{"compound": "CaSn4Te5", "space_group": "I4/mmm, #139", "system": "conduction-band electrons", "method": "HSE06 + spin-orbit coupling", "thermopower S with 1e+18 carriers/cm³ at 600 K [uV/K]": -164, "thermopower S with 1e+19 carriers/cm³ at 600 K [uV/K]": -277, "thermopower S with 1e+20 carriers/cm³ at 600 K [uV/K]": -150, "thermopower S with 1e+21 carriers/cm³ at 600 K [uV/K]": -84}
{"compound": "CuScSb2S5", "space_group": "Cmc21, #36", "system": "holes in the valence band", "method": "r2SCAN + spin-orbit coupling", "remark": "The undoped crystal's own electrons and holes change the coefficient by 10 μV/K or more up to 10¹⁸ per cm³ at 900 K, and the second set's often at heavier doping and lower temperature too. Those values hang on the gap, and on giving electrons and holes the same relaxation time. r2SCAN usually makes a gap too narrow. HSE06 gives these bands a gap of 1.53 eV", "thermopower S with 1e+18 carriers/cm³ at 600 K [uV/K]": 640, "thermopower S with 1e+19 carriers/cm³ at 600 K [uV/K]": 442, "thermopower S with 1e+20 carriers/cm³ at 600 K [uV/K]": 249, "thermopower S with 1e+21 carriers/cm³ at 600 K [uV/K]": 94}
{"compound": "PbZrF6", "space_group": "Cmme, #67", "system": "conduction-band electrons", "method": "r2SCAN + spin-orbit coupling", "thermopower S with 1e+18 carriers/cm³ at 600 K [uV/K]": -767, "thermopower S with 1e+19 carriers/cm³ at 600 K [uV/K]": -569, "thermopower S with 1e+20 carriers/cm³ at 600 K [uV/K]": -371, "thermopower S with 1e+21 carriers/cm³ at 600 K [uV/K]": -173}
{"compound": "SrGaSbO5", "space_group": "C2/c, #15", "system": "conduction-band electrons", "method": "HSE06 + spin-orbit coupling", "thermopower S with 1e+18 carriers/cm³ at 600 K [uV/K]": -447, "thermopower S with 1e+19 carriers/cm³ at 600 K [uV/K]": -254, "thermopower S with 1e+20 carriers/cm³ at 600 K [uV/K]": -93}